Simulation summary

At the optB88-vdW level, W3Ta4 in R-3m, No. 166 shows a mean atomic volume of 18 Å³ per atom.
At the DFT (LDA) level, ordered Zr0.2Ti0.8N in R-3m, No. 166 (+1.6% (0001) biaxial strain, out-of-plane dimension fixed) shows an average nearest-neighbor distance of 2.134 Å, a shortest Ti nearest-neighbour distance of 2.120 Å and a maximum first-shell bond length around titanium of 2.128 Å.
According to DFT (LDA), a free-standing 2D crystal of As6SSe4Te4 has a m_e* of 0.10 m_e.
At the DFT-r2SCAN level, NaLiSb2F12 in R-3m, No. 166 shows a theoretical direct gap E_g,dir of 5.575 eV.
According to r2SCAN+D3(BJ), a sheet of Sb2STe2 (+1.5% biaxial strain in its plane) (remark: doubtful) has a valence band maximum below the vacuum level of 5.1 eV.
At the MACE-MPA-0 (machine-learned potential) level, KBi2TaO6 in P4mm, No. 99 shows a formation energy from the elements of -2.0 eV/atom.
According to PET-MAD-S 1.6 (machine-learned potential), β-Sn3N4 in P63/m, No. 176 (-1.5% uniaxial deformation along [0001]) has an elastic strain energy of 2.700 meV atom⁻¹ and a longitudinal stress in uniaxial tension (+) or compression (−) of -3.401 GPa.
According to PET-OMat-S (machine-learned potential), CdMgSSe in P3m1, No. 156 has an incompressibility of 48 GPa.